Simulation summary

Formula	Symmetry	System	Functional	Remark	Result	measured
MnP-type VAs	Pnma	no spin	r²SCAN	-	average volume per atom 15.2 Å³/atom	-
Li2SnO3	C2/m	temperature: 300	PET-MAD, anharmonic (SCPH), on a structure that the potential relaxed and DFT didn't	-	minimum static SCPH frequency in the supercell at 300 K with a machine-learning interatomic potential 60 cm^-1; static ω of the softest cell-doubling phonon (T = 300 K, SCPH, ML potential) 60 cm^-1; degree of anharmonicity σ at 300 K from SCPH with a machine-learning potential 0.23; F_vib(300 K, SCPH, MLIP) 42.0 meV per atom; dynamical stabilization temperature (SCPH, machine-learned potential) 0.0 K	-
BiBeHBO4(OH)	P1	-	r²SCAN+rVV10	-	average volume per atom 9.3 Å³/atom	-
LaB3O6	C2/c	-	r²SCAN+rVV10	-	lowest optical phonon frequency 109 cm^-1; top of the phonon spectrum at Γ with the LO–TO correction applied 1559 cm^-1; combined spectral width of the hyperbolic regions 738 cm^-1; lowest IR-active phonon frequency 146 cm^-1	-
1T-TiBr2	-	-	rev-vdW-DF2	-	density 4.71 g cm⁻³; electronic DOS g(EF) 0.67 per eV per atom	density = 4.66 g/cm³ (CdI2 type, X-ray diffraction)
LiY2Si2	P4/mbm	-	GGA-PBEsol	-	density 3.85 g cm⁻³; electronic DOS g(EF) 0.61 per eV per atom	-
Li3PdH4	Pm-3m	-	r²SCAN	-	ΔEf -0.42 eV/atom	-
B4 ZnO	-	-	r²SCAN with independent particles and HSE06's gap, at 589 nm	-	birefringence Δn at 589 nm for a photon energy below the direct gap 0.004; index of refraction at λ = 589 nm (if hν is below the direct bandgap) 2.05	-
La(CN2)F	Pmmm	-	HSE	-	calculated direct band gap 4.53 eV; density 3.19 g cm⁻³	-
Cs2PoSeS	Imm2	-	r²SCAN	-	ε∞ 5.96; wavenumber of the lowest optical phonon at the Γ point 34 cm^-1; top of the phonon spectrum at Γ with the LO–TO correction applied 242 cm^-1; average frequency of the IR-active modes 52 cm^-1	-
PaNpCo2	P222_1	-	r²SCAN	-	ΔEf -0.07 eV/atom	-
In2Ga4O9	P-3c1	-	r²SCAN	-	largest principal effective mass of holes 4.64 m₀; separation ΔE between the top valence band and the next lower band at the hole band edge 0.06 eV; smallest splitting between the lowest and next conduction bands near the conduction band minimum 1.41 eV; smallest energy separation to the next band among states near the valence band maximum 0.00 eV; absolute CBM offset between spin channels 0.00 eV; splitting between the spin-up and spin-down valence band maxima 0.00 eV	-
Ca2ThS3	P-3m1	-	r²SCAN	-	average volume per atom 23.2 Å³/atom	-
fluorite ThO2	-	-	r²SCAN	-	relative coherence contribution to the lattice thermal conductivity at 300 K (BTE, r2SCAN) 2 %; κL,max/κL,min at 300 K (r2SCAN, BTE) 1.00; four-phonon scattering rate of heat-carrying phonons normalized to their total rate at 300 K (Boltzmann equation, r2SCAN functional) 3 %	-
SrPtGe	Pnma	compare: structure	LDA against the same structure	-	LDA energy relative to the lower-energy structure reported for its trial 66 meV per atom	-
Ni2CdIn8	Cmmm	-	r²SCAN, for the best-conducting or the mean polarisation	above a zero of ε1 at 0.70 eV that is too damped to count	lowest plasmon energy ħω_p (highest-conductivity or averaged polarization) 11.58 eV	-
MnFe4CoSi2	Pmm2	-	r²SCAN	-	largest atomic magnetic moment 2.85 μB; magnetization 0.00 T; magnitude of the spin polarization at the Fermi level 0.0 %; lowest energy among non-FM spin configurations, referenced to FM -7.9 meV per magnetic atom	-
ordered Ba0.25Sr0.75	Pm-3m	-	GGA-PBEsol	-	average volume per atom 54.1 Å³/atom	-
SrHf(PO4)2	C2/m	-	r²SCAN	-	ε∞ 2.83; wavenumber of the lowest optical phonon at the Γ point -32 cm^-1; top of the phonon spectrum at Γ with the LO–TO correction applied 1211 cm^-1	-
HgI2	P-3m1	-	r²SCAN+rVV10	-	magnetic moment per atom 0.00 μ_B/atom	-
Pt2SbTe	R3m	-	r²SCAN+rVV10, from the Fermi surface	-	mean intraband plasma frequency 6.53 eV	-
Lu4NH4	P3m1	-	r²SCAN+rVV10	-	ΔEf -0.97 eV/atom	-
BaCu2S2	I4/mmm	-	r²SCAN+rVV10	-	density 5.81 g cm⁻³; energy above the lowest-energy combination of other phases 8 meV per atom; cohesive energy 4.46 eV/atom	-
SrTl7	Fm-3m	wavelength: 532, thickness: 10	GGA-PBEsol	-	minimum plasma energy over polarizations 6.34 eV; intermediate-to-maximum principal plasma frequency ratio 1; reflectance R at λ = 532 nm 80 %; negative of the ratio of the real to the imaginary part of the permittivity at 532 nm 1.68; color coordinate L* 92; a* 1	-